Y-doped wurtzite AlN with Y on 16.7% of cation sites, (0001)-oriented film at -3% biaxial strain, single Al40Y8N48 special quasirandom structure by r²SCAN+rVV10 -> effective CN of Al 4.0, mean bond length at Al sites 1.882 Å, effective CN of Y 4.0, mean bond length at Y sites 2.181 Å, effective CN of N 3.6, mean bond length at N sites 1.898 Å
pristine W(100), one impact of a neutral 15 eV He atom, projectile launched perpendicular to the surface, aimed to miss top-layer tungsten by 1.63 Å and tungsten 1.5 Å deep by 1.06 Å, 0 K substrate, depths taken from the highest host atom, negative above it by r²SCAN molecular dynamics (remark: one trajectory, not a mean) -> potential energy change at 116.9 fs 5.41 eV, potential energy change at 161.6 fs 3.71 eV, potential energy change at 203.6 fs 4.54 eV
O vacancy in amorphous In–Ga–Zn–O with a cation ratio In:Ga:Zn of 4:1:1, sample #7, 174 atoms by HSE06 (relaxed in HSE06) + transition-state theory with r²SCAN prefactors (remark: a learned potential made the glass; not checked against measurements; the highest saddle's energy is only estimated) -> diffusion activation energy of the defect (charge state +2, 100–400 °C) 1.39 eV, lg(D0 / cm² s⁻¹), charge state +2, Arrhenius fit over 100–400 °C -2.2
an extra Zn atom in amorphous sp²-bonded BN, Fermi level at mid-gap by r²SCAN+rVV10 on r²SCAN geometries (remark: not checked against measurements; the glass is a bond-switching model; no lower charge was tried) -> thermodynamically stable charge state 0.00 e
hexagonal SrNi3Ge2 (No. 194) by r²SCAN + Boltzmann transport (remark: this method missed its lab check) -> electron-phonon resistivity at 295 K along [100] 8.46 μΩ cm, ρph along the c axis at 295 K 215 μΩ cm, direction-averaged phonon-limited resistivity at 295 K 12.4 μΩ cm
cubic Si (No. 227), arsenic at a substitutional silicon site at the extrinsic stacking fault on the (111) plane, q = +1, with respect to the same defect in the bulk by r²SCAN (VASP) (remark: not checked against measurements) -> E_seg (cubic stacking, 1.2 Å from the fault midplane) 0.018 eV, relative energy of the site with local hexagonal stacking at a distance of 2.0 Å from the middle of the fault -0.021 eV, relative energy of the site with local hexagonal stacking at a distance of 4.3 Å from the middle of the fault -0.017 eV, E_seg (cubic stacking, 5.1 Å from the fault midplane) 0.010 eV, E_seg (cubic stacking, 13.8 Å from the fault midplane) 0.001 eV
reaction 1/2 [Ta(CH3O)5]2(g) + 8 AlH3(N(CH3)3)(g) → Al3Ta(s) + 5 AlH2(CH3O)(g) + 8 N(CH3)3(g) + 7 H2(g) by optB88-vdW//rev-vdW-DF2 (remark: this method missed its lab check, putting depositions too far uphill) -> electronic reaction energy ΔEr 4.89 eV, reaction Gibbs energy at 200 °C with all gaseous species at partial pressures of 1 bar -3.43 eV, reaction Gibbs energy at 300 °C with all gaseous species at partial pressures of 1 bar -5.01 eV, reaction Gibbs energy at 400 °C with all gaseous species at partial pressures of 1 bar -6.59 eV
free-standing SnO2 in the rutile structure (P42/mnm, (100) slab, thickness = 4 cation layers), before adsorption by one-shot HSE06 on r²SCAN+rVV10 orbitals and geometries (remark: not checked against measurements; the k-mesh can miss a band edge) -> mean ionization potential (IP) of the top and bottom surfaces 9.20 eV